First-principles data

Ge–Si bond oxidation in Ge(SiH3)(OH)F-SiH3 (SiGe model cluster) by aqueous HO2⁻ (3 additional explicit water molecules, 1 M etchant, stepwise oxidation) was studied in r2SCAN-D4/SMD//B3LYP-D4 (remark: this method missed its lab check), where its G_rel of the reactant complex (RC) at 25 °C, with the infinitely separated reactants set to zero equals -8.2 kJ mol⁻¹, its Gibbs energy at 25 °C of intermediate 1 (bond not yet cleaved) with respect to the infinitely separated reactants equals -15.7 kJ mol⁻¹, its free-energy change at 25 °C from the separated reactants to the second intermediate (in which the bond is broken and the site left vacant) equals -22.7 kJ mol⁻¹, its Gibbs energy of the third transition state relative to the separated reactants (Ge-O forms, O-O breaks and H transfer, 25 °C) equals -18.1 kJ/mol and its G(product complex) − G(separated reactants) at 25 °C equals -481.9 kJ mol⁻¹.
Within ωB97M-V/SMD//B3LYP-D4, the HO2⁻-mediated cleavage of the Si-N bond of the silicon nitride cluster model Si(NH2)(OH)2-N(SiH3)2 in water, the O-O bond of HO2⁻ staying intact (3 extra explicit H2O, [etchant] = 1 M, associative pathway) (remark: this method missed its lab check) is found to have a G_rel of the reactant complex (RC) at 25 °C, with the infinitely separated reactants set to zero of -11.7 kJ mol⁻¹, a ΔG_TS1 relative to the sum of the isolated reactants (Si–O bond making, T = 25 °C) of 42.2 kJ mol⁻¹, a free-energy difference at 25 °C (first intermediate, an adduct, minus separated reactants) of 19.6 kJ mol⁻¹, a free energy of the hydrogen-transfer transition state TS2 with respect to the isolated reactants at 25 °C of 33.5 kJ mol⁻¹, a Gibbs free energy change from the separated reactants to the second intermediate, an adduct, at 25 °C of 11.5 kJ mol⁻¹ and a free energy of the Si–O bond-forming transition state TS3 relative to the isolated reactants at 25 °C of 38.5 kJ mol⁻¹.
Within PBE0-D3(BJ)/SMD//B3LYP-D4, the cleavage by OH⁻ with N(CH3)4⁺ of the Si–N bond of Si(OSiH3)(NH2)2–NHSiH3, a silicon oxynitride cluster, in aqueous medium (associative route in 1 M pre-associated etchant with 3 extra explicit solvent waters) (remark: this method missed its lab check) is found to have a G_rel of the reactant complex (RC) at 25 °C, with the infinitely separated reactants set to zero of 20.5 kJ mol⁻¹, a ΔG_TS1 relative to the sum of the isolated reactants (Si–O bond making, T = 25 °C) of 49.8 kJ mol⁻¹, a free-energy difference at 25 °C (first intermediate, an adduct, minus separated reactants) of 10.1 kJ mol⁻¹, a free energy of the hydrogen-transfer transition state TS2 with respect to the isolated reactants at 25 °C of 47.1 kJ mol⁻¹, a Gibbs free energy change from the separated reactants to the second intermediate, an adduct, at 25 °C of 47.3 kJ mol⁻¹ and a Gibbs free energy change from the isolated reactants to transition state 3 (silicon–nitrogen bond scission) at 25 °C of 55.7 kJ mol⁻¹.
Within r2SCAN-D4/SMD//B3LYP-D4, the aqueous oxidation of the Ge-Ge bond of Ge(OH)2-Ge on an edge of a ten-atom cage cut from germanium and capped with H, as on a (100) face (a cluster model of germanium) by HO2⁻ (3 additional explicit water molecules, 1 M etchant, stepwise oxidation) (remark: this method missed its lab check) is found to have a G_rel of the reactant complex (RC) at 25 °C, with the infinitely separated reactants set to zero of -4.3 kJ mol⁻¹, a ΔG_TS1 relative to the sum of the isolated reactants (Ge–O bond making, T = 25 °C) of 29.7 kJ mol⁻¹, a free energy of the adduct intermediate relative to the isolated reactants at 25 °C of 7.2 kJ mol⁻¹, a Gibbs free energy of TS2 (Ge–O formation, Ge–Ge and O–O cleavage, H transfer) relative to the separated reactants at 25 °C of 20.4 kJ mol⁻¹ and a G(product complex) − G(separated reactants) at 25 °C of -357.7 kJ mol⁻¹.
aqueous OH⁻ etching of the Ge-O bond of GeH3-OH (3 extra explicit H2O, [etchant] = 1 M, associative pathway) was studied in DLPNO-CCSD(T)/CBS//B3LYP-D4 plus ωB97M-V/SMD solvation (remark: this method missed its lab check), where its G_rel of the reactant complex (RC) at 25 °C, with the infinitely separated reactants set to zero equals 12.0 kJ mol⁻¹, its Gibbs free energy of the first transition state (Ge-O bond formation and H transfer) relative to the separated reactants at 25 °C equals 46.1 kJ mol⁻¹, its free energy of the adduct intermediate relative to the isolated reactants at 25 °C equals 39.7 kJ mol⁻¹, its G(TS2) − G(separated reactants) for Ge–O bond breaking with H transfer at 25 °C equals 47.7 kJ mol⁻¹ and its G(product complex) − G(separated reactants) at 25 °C equals 10.6 kJ mol⁻¹.
the aqueous cleavage of the Al-N bond of AlCl2(H2O)-NH2 (a cluster model of AlN) by H3PO4 (3 further explicit waters, etchant at 1 mol/L, a path on which the metal first binds the new group) was studied in ωB97M-V/SMD//B3LYP-D4 (remark: this method missed its lab check; includes the metal's uptake of water; the metal may hold too few waters), where its G_rel of the reactant complex (RC) at 25 °C, with the infinitely separated reactants set to zero equals -26.3 kJ mol⁻¹, its ΔG_TS1 relative to the sum of the isolated reactants (Al–O bond making, T = 25 °C) equals 15.8 kJ mol⁻¹, its Gibbs free energy of the first intermediate (bond intact, new non-water ligand on the metal) relative to the separated reactants at 25 °C equals -1.9 kJ mol⁻¹, its ΔG(TS2, 3 H transfers) vs. separated reactants at 25 °C equals 0.7 kJ mol⁻¹, its ΔG of the second intermediate vs. separated reactants (bond intact, new ligand other than H2O on the metal, 25 °C) equals -48.6 kJ mol⁻¹ and its ΔG‡ for Al-N cleavage with H transfer via TS3 measured from the separated reactants at 25 °C equals 15.9 kJ mol⁻¹.
the Si–N bond-breaking reaction between H2F3⁻ and a cluster mimicking silicon nitride (Si(NHSiH3)F2-NHSiH3) under aqueous conditions (3 extra explicit H2O, [etchant] = 1 M, associative pathway) was studied in ωB97M-V/C-PCM//B3LYP-D4 (remark: this method missed its lab check), where its G_rel of the reactant complex (RC) at 25 °C, with the infinitely separated reactants set to zero equals 29.8 kJ mol⁻¹, its Gibbs free energy of the first transition state (Si-F bond formation and H transfer) relative to the separated reactants at 25 °C equals 53.6 kJ mol⁻¹, its free-energy difference at 25 °C (first intermediate, an adduct, minus separated reactants) equals 12.0 kJ mol⁻¹, its ΔG(TS2, 2 H transfers) vs. separated reactants at 25 °C equals 18.1 kJ mol⁻¹, its Gibbs free energy change from the separated reactants to the second intermediate, an adduct, at 25 °C equals -0.2 kJ mol⁻¹ and its ΔG(TS3) vs. separated reactants (Si–F formation, H transfer, 25 °C) equals 13.9 kJ mol⁻¹.
the reaction of the HF2⁻ anion with HfF3–OHf(OH)3 (model compound for HfO2) that cleaves the Hf–O linkage in water (microsolvated by 3 extra waters, 1 mol/L etchant, metal binds the entering ligand first) was studied in ωB97M-V/SMD//B3LYP-D4 (remark: this method missed its lab check; includes the metal's uptake of water; the metal may hold too few waters; forms with a further bridge, which can be much lower, were left out), where its G_rel of the reactant complex (RC) at 25 °C, with the infinitely separated reactants set to zero equals -105.9 kJ mol⁻¹, its Gibbs free energy of the first transition state (Hf-F bond formation and H transfer) relative to the separated reactants at 25 °C equals -86.0 kJ mol⁻¹, its Gibbs free energy of the first intermediate (bond intact, new non-water ligand on the metal) relative to the separated reactants at 25 °C equals -185.5 kJ mol⁻¹, its ΔG(separated reactants → TS2) for Hf–F bond formation with transfer of H at 25 °C equals -144.2 kJ mol⁻¹, its ΔG of the second intermediate vs. separated reactants (bond intact, new ligand other than H2O on the metal, 25 °C) equals -213.0 kJ mol⁻¹ and its Gibbs free energy change from the isolated reactants to transition state 3 (hafnium–oxygen bond scission) at 25 °C equals -156.7 kJ mol⁻¹.
Within LC-ωPBE-D3(BJ)/SMD//B3LYP-D4, HF/H3PO4 attack on the Si–O bond of Si(NH2)2(OH)–OSiH3 (SiON cluster model) in water (associative route in 1 M pre-associated etchant with 3 extra explicit solvent waters) (remark: this method missed its lab check) is found to have a G_rel of the reactant complex (RC) at 25 °C, with the infinitely separated reactants set to zero of -9.0 kJ mol⁻¹, a free-energy difference at 25 °C (first intermediate, an adduct, minus separated reactants) of -51.1 kJ mol⁻¹, a free energy of the hydrogen-transfer transition state TS2 with respect to the isolated reactants at 25 °C of -49.2 kJ mol⁻¹, a Gibbs free energy change from the separated reactants to the second intermediate, an adduct, at 25 °C of -84.8 kJ mol⁻¹, a free energy of the Si–O bond-forming transition state TS3 relative to the isolated reactants at 25 °C of -41.5 kJ mol⁻¹ and a relative free energy ΔG of the adduct INT3 at 25 °C with the separated reactants as reference of -80.7 kJ mol⁻¹.
the aqueous oxidation of the Si-Si bond of Si(NH2)3-SiH3 (a cluster model of silicon-rich nitride) by H2O2 (3 additional explicit water molecules, 1 M etchant, stepwise oxidation) was studied in r2SCAN-D4/SMD//B3LYP-D4 (remark: this method missed its lab check), where its G_rel of the reactant complex (RC) at 25 °C, with the infinitely separated reactants set to zero equals 3.4 kJ mol⁻¹, its ΔG_TS1 relative to the sum of the isolated reactants (Si–O bond making, T = 25 °C) equals 39.0 kJ mol⁻¹, its free energy of the adduct intermediate relative to the isolated reactants at 25 °C equals -21.6 kJ mol⁻¹, its Gibbs free energy of TS2 (Si–O bond formation, Si–Si and O–O bond cleavage) relative to the separated reactants at 25 °C equals -14.7 kJ mol⁻¹ and its G(product complex) − G(separated reactants) at 25 °C equals -583.3 kJ mol⁻¹.
HCl-mediated Al–N bond scission in the AlN model cluster AlF2(H2O)-NHAl(OH)2(H2O) in water (1 M pre-complexed etchant, +3 explicit H2O, new metal-ligand bond forms first) was studied in ωB97M-V/C-PCM//B3LYP-D4 (remark: this method missed its lab check; includes the metal's uptake of water; the metal may hold too few waters; forms with a further bridge, which can be much lower, were left out), where its G_rel of the reactant complex (RC) at 25 °C, with the infinitely separated reactants set to zero equals -56.0 kJ mol⁻¹, its Gibbs free energy of the first transition state (Al-Cl bond formation and H transfer) relative to the separated reactants at 25 °C equals -19.1 kJ mol⁻¹, its G(intermediate) − G(separated reactants) at 25 °C (bond intact, new non-aqua ligand on the metal) equals -40.6 kJ mol⁻¹, its Gibbs free energy of TS2 (Al–N bond cleavage) relative to the separated reactants at 25 °C equals 13.1 kJ mol⁻¹ and its G(product complex) − G(separated reactants) at 25 °C equals -96.4 kJ mol⁻¹.
the Si-H cleavage reaction between the NH2O⁻ anion and SiGe in aqueous media (cluster model: SiH2(GeH3)-H) (3 extra explicit H2O, [etchant] = 1 M, associative pathway) was studied in LC-ωPBE-D3(BJ)/SMD//B3LYP-D4 (remark: this method missed its lab check), where its G_rel of the reactant complex (RC) at 25 °C, with the infinitely separated reactants set to zero equals 28.7 kJ mol⁻¹, its free energy of the adduct intermediate relative to the isolated reactants at 25 °C equals 16.5 kJ mol⁻¹, its Gibbs free energy of TS2 (Si–H bond cleavage with H transfer) relative to the separated reactants at 25 °C equals 74.5 kJ mol⁻¹ and its G(product complex) − G(separated reactants) at 25 °C equals -48.1 kJ mol⁻¹.
the H3PO4-mediated cleavage of the Si–N bond in the Si-rich SiN_x cluster Si(SiH3)3–NHSiH3 in aqueous solution (1 M etchant, +3 explicit H2O, direct reaction, no adduct formed) was studied in r2SCAN-D4/SMD//B3LYP-D4 (remark: this method missed its lab check), where its G_rel of the reactant complex (RC) at 25 °C, with the infinitely separated reactants set to zero equals 24.9 kJ mol⁻¹ and its G(product complex) − G(separated reactants) at 25 °C equals -29.1 kJ mol⁻¹.
Within ωB97M-V/SMD//B3LYP-D4, the aqueous cleavage of the Si-O bond of Si(OH)2-O in the ring Si(OH)2O(SiH2O)2 (a cluster model of strained SiO2) by HF with H3PO4 (associative route in 1 M pre-associated etchant with 3 extra explicit solvent waters) (remark: this method missed its lab check) is found to have a G_rel of the reactant complex (RC) at 25 °C, with the infinitely separated reactants set to zero of 32.8 kJ mol⁻¹, a ΔG_TS1 relative to the sum of the isolated reactants (Si–F bond making, T = 25 °C) of 52.4 kJ mol⁻¹, a free energy of the adduct intermediate relative to the isolated reactants at 25 °C of 34.3 kJ mol⁻¹, a G(TS2) − G(separated reactants) for Si–O bond breaking with H transfer at 25 °C of 43.6 kJ mol⁻¹ and a G(product complex) − G(separated reactants) at 25 °C of -6.3 kJ mol⁻¹.
the aqueous cleavage of the Si-O bond of Si((CH2)3NH2)(OH)2-OSiH3 (a cluster model of a low-k film or a silane's monolayer) by acid hydrolysis with H3O⁺ (3 extra explicit H2O, [etchant] = 1 M, associative pathway) was studied in PBE0-D3(BJ)/SMD//B3LYP-D4 (remark: this method missed its lab check), where its G_rel of the reactant complex (RC) at 25 °C, with the infinitely separated reactants set to zero equals -32.4 kJ mol⁻¹, its free-energy difference at 25 °C (first intermediate, an adduct, minus separated reactants) equals 27.6 kJ mol⁻¹, its Gibbs free energy change from the separated reactants to the second intermediate, an adduct, at 25 °C equals 60.8 kJ mol⁻¹ and its G(product complex) − G(separated reactants) at 25 °C equals -15.3 kJ mol⁻¹.
the aqueous PAA + HF oxidation of the Ge–Si bond of GeH2(OH)–SiH3, a SiGe cluster model (microsolvated by 3 additional waters, 1 M etchant with its components preassociated, oxidation via a stepwise route) was studied in ωB97M-V/SMD//B3LYP-D4 (remark: this method missed its lab check), where its G_rel of the reactant complex (RC) at 25 °C, with the infinitely separated reactants set to zero equals 18.8 kJ mol⁻¹, its ΔG_TS1 relative to the sum of the isolated reactants (Si–O bond making, T = 25 °C) equals 86.3 kJ mol⁻¹, its intermediate Gibbs free energy w.r.t. reactants at infinite separation (unbroken bond, 25 °C) equals 62.3 kJ mol⁻¹, its Gibbs energy of the second transition state relative to the separated reactants (Ge-O forms, Ge-Si breaks, O-O breaks and 3 H transfers, 25 °C) equals 86.4 kJ/mol and its G(product complex) − G(separated reactants) at 25 °C equals -437.7 kJ mol⁻¹.